B3PW91 gives SnBi4S7 (tin bismuth sulfide) (Cm) a computed electronic band gap of 1.43 eV.

LDA gives Al3P2As (P3m1) a transverse acoustic velocity vT in polycrystalline form of 3.949 km s⁻¹ and a Debye temperature (elastic) of 475.8 K.

HSE06 predicts that Ti4PtS10 (C2/m) has a computed electronic band gap of 0.85 eV.

PET-OMat-S (machine-learned potential) gives Sn3TiS6Se2 (C2) (at p = 1.5 GPa) a volume of 23.4 Å3/atom.

LAK gives TaRh2 (Immm) (remark: doubtful: it includes the strain energy of another functional's geometry) a ΔEf of -0.42 eV/atom.

DD-RSH-CAM predicts that tetragonal copper nitroprusside (CuFeC5N6O) has an onset energy of strong light absorption (abs. coeff. 10/μm) of 7.521 eV, a reflectance (589 nm) of 4.356 %, a 589 nm refractive index of 1.528, a k (589 nm) of 0.000, a 193 nm refractive index of 1.742 and a k (193 nm) of 0.004.

optB88-vdW gives MoW3Se6Te2 (Pmm2) ([010]–[001] shear strain: +2.25%) an average electron effective mass of 0.63 m₀.

HSE06 gives BaNi4O7 (P63/m) (on the lattice of BaFe4O7) (remark: doubtful) a maximum local spin moment of 1.861 μB.

HSE06 gives Ta2HfC (tantalum hafnium carbide) (P63/mmc) (at p = 15 GPa) a DOS within ~0.2 eV of EF of 0.665 states/eV per atom.

LDA gives Cs6BiSbS6 (R3m) an average electron effective mass of 0.59 m₀.

PBEsol predicts that NiPdIn2 (Pmm2) (-0.5% biaxial strain in the (001) plane) has a volume of 16.0 Å3/atom.

r²SCAN predicts that the Mn-Zn-Al compound Mn2Zn3Al3 (Pmmm) has a DOS within ~0.2 eV of EF of 0.302 states/eV per atom, a spin polarization P close to the Fermi level of -23.78 % and a maximum local spin moment of 3.166 μB.

r²SCAN predicts that YHfN2 (yttrium hafnium nitride) (R-3m) has a ΔEf of -2.06 eV/atom.

HSE06 gives the Mn-Co-Pt-Ni compound Mn3CoPtNi7 (Pmm2) a DOS within ~0.4 eV of EF of 0.363 states/eV per atom, a spin polarization P close to the Fermi level of -37.49 % and a maximum local spin moment of 4.027 μB.

PET-OMat-S (machine-learned potential) predicts that CsScMnCl6 (cesium scandium manganese chloride) (P312) (remark: without LO-TO splitting) has a highest optical phonon frequency at Γ of 302 cm^-1.

rev-vdW-DF2 gives CaLaMn4Ge4 (P4/mmm) a DOS within ~0.2 eV of EF of 0.688 states/eV per atom, a spin polarization P close to the Fermi level of -20.76 % and a maximum local spin moment of 2.029 μB.

CHGNet 0.3.0 (machine-learned potential) gives Sc3AlO6 (R3) (at 9 GPa) a volume of 10.5 Å3/atom.

PBEsol predicts that Gd3S2F4 (I4/mmm) (+1.5% uniaxial strain parallel to [001]) has a magnetic moment of 2.26 μB/atom.

HSE06 gives the Lu-Mn-Sn compound LuMn2Sn2 (I4/mmm) (remark: not the ground state) a magnetic moment of 0.00 μB/atom.

PBEsol gives Mg2GaAl3O8 (R3m) a B0 of 188 GPa.

TASK predicts that CuNCO (Cm) (uniaxially strained by +3.6% along [010], zero transverse strain) (remark: doubtful) has an average electron effective mass of 2.23 m₀.

PBEsol gives La2FeRhGe4 (lanthanum iron rhodium germanide) (Amm2) (remark: doubtful: the average over energy may be far from the value at the Fermi level itself, and can even change the other way) a DOS within ~0.2 eV of EF of 0.489 states/eV per atom.

PBEsol predicts that CdMg3GeO6 (R3m) has a volume of 12.4 Å3/atom.

N12 gives NaHSe (sodium hydrogen selenide) (Ama2) a median optical excitation energy of 6.511 eV.